DFT results

* BaScB2O6 (R-3), -2% uniaxial strain along [1-100]: r2SCAN density of states within about 0.2 eV of the Fermi energy 0.493 states/eV per atom, strain energy per atom 2.408 meV/atom, tension-positive uniaxial stress -2.680 GPa
* RbAg3I6 (Cmmm): LDA density of states within about 0.2 eV of the Fermi energy 0.518 states/eV per atom